Simulation summary

Crystal; Space group; System; Method; Remark; Result
WMoTe4; -; free-standing 2D crystal, isotropic in-plane strain of +1%; PET-OMat-S (machine-learned potential); -; "energy difference ΔE with respect to the unstrained lattice 2.221 meV/atom; average in-plane stress σ_2D (+ tensile, − compressive) 0.941 N/m"
high quartz (silicon(IV) oxide); -; uniaxially strained by +1% along [11-20], zero transverse strain; DFT (r2SCAN); -; "energy difference ΔE with respect to the unstrained lattice 0.740 meV/atom; σ (uniaxial, tension positive) 2.103 GPa"
MgCuP; Pnma; +1.5% shear deformation between [100] and [001]; DFT-LDA; -; "energy difference ΔE with respect to the unstrained lattice 0.628 meV/atom; τ 0.943 GPa"
VSnS4; -; free-standing 2D crystal, uniaxial ΔL/L_0 = -1% along the in-plane direction orthogonal to a shortest lattice vector; PET-OMat-S (machine-learned potential); -; "energy difference ΔE with respect to the unstrained lattice 0.758 meV/atom; uniaxial stress (tension positive) -0.687 N/m"
Sn2Ge3Te5; C2/m; (001)-plane biaxial strain: +1%; MACE-MPA-0 (machine-learned potential); -; "energy difference ΔE with respect to the unstrained lattice 1.408 meV/atom; mean in-plane normal stress in the tension-positive convention 0.768 GPa"
wurtzite boron nitride; -; uniaxially strained by +3% along [11-20], zero transverse strain; non-SCC DFTB (tight binding); -; "energy difference ΔE with respect to the unstrained lattice 11.09 meV/atom; σ (uniaxial, tension positive) 17.65 GPa"
MgCdZn2O4; Cm; +1.5% uniaxial strain along [010]; DFT (PBEsol); -; "energy difference ΔE with respect to the unstrained lattice 0.812 meV/atom; σ (uniaxial, tension positive) 1.409 GPa"
Cu7Ni; Fm-3m; -2.4% biaxial strain in the (001) plane; EAM (force field); -; "energy difference ΔE with respect to the unstrained lattice 6.761 meV/atom; mean in-plane normal stress in the tension-positive convention -4.121 GPa"
TiS3; P21/m; +1.5% biaxial strain in the (001) plane, other dimensions held; PBE+D3(BJ); -; "energy difference ΔE with respect to the unstrained lattice 3.582 meV/atom; mean in-plane normal stress in the tension-positive convention 2.328 GPa"
BeZnSeTe; P3m1; +3% biaxial strain in (0001), no Poisson relaxation; MACE-MPA-0 (machine-learned potential); -; "energy difference ΔE with respect to the unstrained lattice 16.76 meV/atom; mean in-plane normal stress in the tension-positive convention 3.639 GPa"
Sc3GaN4; R-3m; (0001)-plane biaxial strain: -3.6%; MACE-MPA-0+D3(BJ) (machine-learned potential); -; "energy difference ΔE with respect to the unstrained lattice 48.87 meV/atom; mean in-plane normal stress in the tension-positive convention -21.58 GPa"
Co3Ag3Sn2; Pmm2; (100)-plane biaxial strain: +2%; PET-OMat-S (machine-learned potential); -; "energy difference ΔE with respect to the unstrained lattice 3.032 meV/atom; mean in-plane normal stress in the tension-positive convention 1.391 GPa"
zinc-blende GaN; F-43m; +2.4% uniaxial strain along [001]; Tersoff (force field); -; "energy difference ΔE with respect to the unstrained lattice 3.322 meV/atom; σ (uniaxial, tension positive) 3.971 GPa"
1T-hafnium(IV) selenide; P-3m1; (0001)-plane biaxial strain: +1.6%; optB88-vdW; -; "energy difference ΔE with respect to the unstrained lattice 5.736 meV/atom; mean in-plane normal stress in the tension-positive convention 2.210 GPa"
Bi2Sb2Se3Te3; Pm; +1.5% shear deformation between [100] and [010]; DFT-LDA; -; "energy difference ΔE with respect to the unstrained lattice 0.662 meV/atom; τ 0.480 GPa"
LiLa2RuO6; P21/c; -2.25% biaxial strain in the (010) plane, other dimensions held; PET-OMat-S (machine-learned potential); -; "energy difference ΔE with respect to the unstrained lattice 11.27 meV/atom; mean in-plane normal stress in the tension-positive convention -6.771 GPa"
ZnBi2O6; Pmn21; +1.2% uniaxial strain along [010]; DFT (PBE); -; "energy difference ΔE with respect to the unstrained lattice 0.322 meV/atom; σ (uniaxial, tension positive) 0.889 GPa"
Cd3ZnS2Se2; R3m; (11-20)-plane biaxial strain: +1.5%; PET-OMat-S (machine-learned potential); -; "energy difference ΔE with respect to the unstrained lattice 3.136 meV/atom; mean in-plane normal stress in the tension-positive convention 1.254 GPa"
PbSnO2; -; sheet, +1.6% biaxial strain in its plane; SevenNet-l3i5 (machine-learned potential); -; "energy difference ΔE with respect to the unstrained lattice 3.371 meV/atom; average in-plane stress σ_2D (+ tensile, − compressive) 0.835 N/m"
MgCdW2O8; P2; +1.2% [001] uniaxial strain; PET-MAD-S 1.6+D3(BJ) (machine-learned potential); -; "energy difference ΔE with respect to the unstrained lattice 1.002 meV/atom; σ (uniaxial, tension positive) 2.260 GPa"
SnGeSi2O8; C2; (001)-plane biaxial strain: -1.5%; rigid-ion Morse (force field); -; "energy difference ΔE with respect to the unstrained lattice 0.479 meV/atom; mean in-plane normal stress in the tension-positive convention -0.209 GPa"
SiGe; P3m1; +2% [0001] uniaxial strain; PET-OMAD-S (machine-learned potential); -; "energy difference ΔE with respect to the unstrained lattice 3.601 meV/atom; σ (uniaxial, tension positive) 2.665 GPa"
HfMoN2; P-6m2; +2.25% shear deformation between [11-20] and [0001]; MACE-MPA-0 (machine-learned potential); -; "energy difference ΔE with respect to the unstrained lattice 1.784 meV/atom; τ 2.296 GPa"
Hg4GeS6; Cc; (001)-plane biaxial strain: -0.75%; DFT (PBE); -; "energy difference ΔE with respect to the unstrained lattice 0.657 meV/atom; mean in-plane normal stress in the tension-positive convention -0.469 GPa"
Mg5ZnS6; C2/m; -1% [100] uniaxial strain; SevenNet-0 (machine-learned potential); -; "energy difference ΔE with respect to the unstrained lattice 0.570 meV/atom; σ (uniaxial, tension positive) -1.035 GPa"
InGa3N4; Cm; (100)-plane biaxial strain: +1.5%; GFN1-xTB (tight binding); -; "energy difference ΔE with respect to the unstrained lattice 3.553 meV/atom; mean in-plane normal stress in the tension-positive convention 2.660 GPa"
Al3InN4; Cm; -1.5% [010] uniaxial strain; DFT (PBEsol); -; "energy difference ΔE with respect to the unstrained lattice 2.251 meV/atom; σ (uniaxial, tension positive) -4.059 GPa"
InAl2N3; P3m1; uniaxially strained by +3% along [11-20], zero transverse strain; DFT-LDA; doubtful: it includes the strain energy of another functional's geometry; energy difference ΔE with respect to the unstrained lattice 25.63 meV/atom
BiSb; P21/m; -1% uniaxial strain along [001]; PBE+D3; doubtful; energy difference ΔE with respect to the unstrained lattice 0.808 meV/atom
Mn2AsPS6; -; free-standing 2D crystal, isotropic in-plane strain of +1.5%; SevenNet-l3i5 (machine-learned potential); -; "energy difference ΔE with respect to the unstrained lattice 2.768 meV/atom; average in-plane stress σ_2D (+ tensile, − compressive) 0.944 N/m"
MnFeCo2; P2/m; +2.4% biaxial strain in (010), no Poisson relaxation; MEAM (force field); -; "energy difference ΔE with respect to the unstrained lattice 16.57 meV/atom; mean in-plane normal stress in the tension-positive convention 9.128 GPa"
TiTaNbC3; I4mm; +1% [110] uniaxial strain; MACE-MPA-0 (machine-learned potential); -; "energy difference ΔE with respect to the unstrained lattice 2.035 meV/atom; σ (uniaxial, tension positive) 5.886 GPa"